Crystal  Space group  Functional  Minimum optical phonon frequency ω_min at the Γ point (imaginary modes negative) [cm^-1]
BGaPSb  P3m1  DFT-LDA  76.88